First-principles data

Mg2InGa6 (space group No. 71) by DFT (r2SCAN) -> reflectance (450 nm) 73 %, reflectance (550 nm) 70 %, reflectance (633 nm) 70 %, reflectance (650 nm) 70 %
Y2ScHfP4 (space group P2/m) by DFT (r2SCAN) -> reflectance (450 nm) 40 %, reflectance (550 nm) 38 %, reflectance (633 nm) 34 %, reflectance (650 nm) 33 %
Zr8Pd3Zn (space group No. 123) by DFT (r2SCAN) -> reflectance (450 nm) 60 %, reflectance (550 nm) 60 %, reflectance (633 nm) 62 %, reflectance (650 nm) 62 %
Ti2VC3 (space group No. 71) by DFT (r2SCAN) -> reflectance (450 nm) 54 %, reflectance (550 nm) 48 %, reflectance (633 nm) 47 %, reflectance (650 nm) 46 %
Sr2AgAu4Ga3 (space group No. 115) by DFT (r2SCAN) -> reflectance (450 nm) 66 %, reflectance (550 nm) 71 %, reflectance (633 nm) 73 %, reflectance (650 nm) 73 %
La2MgPt2Zn3 (space group No. 8) by DFT (r2SCAN) -> reflectance (450 nm) 55 %, reflectance (550 nm) 54 %, reflectance (633 nm) 53 %, reflectance (650 nm) 53 %
SrMg8Al4 (space group No. 139) by DFT (r2SCAN) -> reflectance (450 nm) 79 %, reflectance (550 nm) 78 %, reflectance (633 nm) 78 %, reflectance (650 nm) 78 %
Y2RuCu (space group No. 123) by DFT (r2SCAN) -> reflectance (450 nm) 49 %, reflectance (550 nm) 57 %, reflectance (633 nm) 56 %, reflectance (650 nm) 56 %
Ba2PdAu3 (space group No. 25) by DFT (r2SCAN) -> reflectance (450 nm) 37 %, reflectance (550 nm) 39 %, reflectance (633 nm) 41 %, reflectance (650 nm) 42 %
CoNi3Cu (space group No. 160) by DFT (r2SCAN) -> reflectance (450 nm) 63 %, reflectance (550 nm) 65 %, reflectance (633 nm) 68 %, reflectance (650 nm) 69 %
SrCa2Cu2Si2 (space group No. 166) by DFT (r2SCAN) -> reflectance (450 nm) 49 %, reflectance (550 nm) 57 %, reflectance (633 nm) 53 %, reflectance (650 nm) 52 %
Ca2Pd4Ga3 (space group No. 64) by DFT (r2SCAN) -> reflectance (450 nm) 49 %, reflectance (550 nm) 59 %, reflectance (633 nm) 63 %, reflectance (650 nm) 64 %
Zr3Ti3GeSi2 (space group No. 189) by DFT (r2SCAN) -> reflectance (450 nm) 43 %, reflectance (550 nm) 45 %, reflectance (633 nm) 59 %, reflectance (650 nm) 59 %
HfMn4Ga (space group No. 216) by DFT (r2SCAN) -> reflectance (450 nm) 52 %, reflectance (550 nm) 62 %, reflectance (633 nm) 64 %, reflectance (650 nm) 64 %
Rh2GeSb (space group No. 31) by DFT (r2SCAN) -> reflectance (450 nm) 49 %, reflectance (550 nm) 53 %, reflectance (633 nm) 52 %, reflectance (650 nm) 52 %
Zr4IrCu (space group No. 65) by DFT (r2SCAN) -> reflectance (450 nm) 58 %, reflectance (550 nm) 61 %, reflectance (633 nm) 60 %, reflectance (650 nm) 60 %
Sr2Au2BiSb (space group No. 187) by r2SCAN+rVV10 -> reflectance (450 nm) 50 %, reflectance (550 nm) 54 %, reflectance (633 nm) 52 %, reflectance (650 nm) 52 %
Sc4RhCu3 (space group Pmmm) by DFT (r2SCAN) -> reflectance (450 nm) 31 %, reflectance (550 nm) 39 %, reflectance (633 nm) 50 %, reflectance (650 nm) 52 %
Ba2Au3GaAl4 (space group P-4m2) by DFT (r2SCAN) -> reflectance (450 nm) 50 %, reflectance (550 nm) 62 %, reflectance (633 nm) 63 %, reflectance (650 nm) 64 %
Au5Al2 (space group No. 15) by DFT (r2SCAN) -> reflectance (450 nm) 65 %, reflectance (550 nm) 70 %, reflectance (633 nm) 74 %, reflectance (650 nm) 75 %
La2AgAu (space group No. 31) by DFT (r2SCAN) -> reflectance (450 nm) 46 %, reflectance (550 nm) 55 %, reflectance (633 nm) 62 %, reflectance (650 nm) 62 %
HfCu6Si2 (space group P4/mmm) by DFT (r2SCAN) -> reflectance (450 nm) 50 %, reflectance (550 nm) 47 %, reflectance (633 nm) 57 %, reflectance (650 nm) 60 %
CuNiCo4Se8 (space group No. 216) by DFT (r2SCAN) -> reflectance (450 nm) 44 %, reflectance (550 nm) 47 %, reflectance (633 nm) 49 %, reflectance (650 nm) 48 %
Pr2Ni7P4 (space group No. 31) by DFT (r2SCAN) -> reflectance (450 nm) 43 %, reflectance (550 nm) 47 %, reflectance (633 nm) 49 %, reflectance (650 nm) 50 %